First-principles data

* BiSbSe2Te, 2D form: PBE+D3(BJ) electron affinity 4.66 eV